Calculations on rhombohedral MgTe (R3m) with r2SCAN and r2SCAN+rVV10 (remark: signs depend on the cell's orientation) yield an electro-optic tensor element r33 of -0.93 pm/V, an electro-optic tensor element r51 of 0.63 pm/V, an electro-optic tensor element r13 of 0.61 pm/V and an electro-optic tensor element r22 of -0.36 pm/V.

With r2SCAN+U, we obtain for 9R-BaMnO3 (R-3m) a mean linear CTE at 300 K of 11.0 ppm/°C, an average linear CTE (300–1000 K) of 12.3 ppm/°C, a mean linear CTE at 300 K (full QHA) of 11.7 ppm/°C, an average Gruneisen parameter at 300 K of 1.50, a thermal pressure coefficient at 300 K of 3.7 MPa/K and a volumetric expansion from zero-point vibrations relative to the static lattice of 0.75 % of volume.

Calculations on hexagonal NaSnP (P63mc) (300 K) with r2SCAN+rVV10 yield a size of cubic forces relative to harmonic forces in per cent for classical thermal motion of 20, a 4ph percentage of the scattering rate of heat-carrying modes of 15 and a tunnelling contribution as a percentage of thermal conductivity of 2.

With DFT-r2SCAN, we obtain for MgRh2IrO6 (R3) (at 300 K) a median mean free path of heat-carrying phonons of 97 nm, a κ-weighted median phonon speed of 3.4 km/s and a median phonon lifetime (heat-carrying modes) of 27 ps.

With DFT-HSE06, we obtain for MgMnGa2O6 (R3) an electronic part of the relative permittivity (ε_el) of 4.50, an index of refraction of 2.12, a linear birefringence of 0.046, a reflectance in the transparent region below the gap of 0.129 and an α_e of 12.4 Å³ per formula unit.

With r2SCAN+rVV10, we obtain for tetragonal Tl2PdCl4 (P4/mmm) (300 K) a phonon frequency below which 50% of the heat is carried of 22 cm⁻¹ and a phonon frequency below which 90% of the heat is carried of 70 cm⁻¹.

Calculations on orthorhombic LaScO3 (Pnma) (300 K) with DFT-r2SCAN yield a median mean free path of heat-carrying phonons of 72 nm, a κ-weighted median phonon speed of 3.3 km/s and a median phonon lifetime (heat-carrying modes) of 19 ps.

With DFT-r2SCAN, we obtain for orthorhombic Ga2Al2As2O9 (Pbam) an average volume per atom of 11.6 A^3/atom.